crystal	space group	theory	density of states within about 0.4 eV of the Fermi level [states/eV per atom]	spin polarisation near the Fermi level [%]	largest spin moment on one atom [μB]
tetragonal Cd2Li2Ti	P4/m, no. 83	PBEsol	0.703	32.75	1.464